Simulation summary

bronze-phase titania, +1.2% axial strain in the [010] direction
functional: LDA
effective mass of electrons: 1.97 m_e
experiment: unstrained TiO2 (anatase, I41/amd): electron mass = 1 m_e (smallest effective mass, slightly oxygen-deficient)

ScBa2NbO6 (scandium barium niobium oxide) (space group P4/mmm, tetragonal), +3% (001) biaxial strain
functional: GGA-PBE
remark: doubtful
effective mass of electrons: 0.48 m_e

high-temperature tetragonal niobium oxide phosphate, [001]–[100] shear strain: +4.5%
functional: GGA-PBE
effective mass of electrons: 1.72 m_e

MgLa2O4 (magnesium lanthanum oxide) (space group I4/mmm, tetragonal), [110]–[001] shear strain: +1.5%
functional: r2SCAN+D4
effective mass of electrons: 0.55 m_e

Sr3SSe2 (space group P-6m2)
functional: GGA-PBE
effective mass of electrons: 0.62 m_e

HfZrSn2S8 (hafnium zirconium tin sulfide) (space group C2/m, monoclinic)
functional: GGA-PBE
effective mass of electrons: 0.20 m_e

Ba2SrZrTi2O9 (space group Cmmm, orthorhombic)
functional: rSCAN
effective mass of electrons: 0.70 m_e

cubic perovskite BZO, +1.2% axial strain in the [111] direction
functional: GGA-PBEsol
effective mass of electrons: 0.48 m_e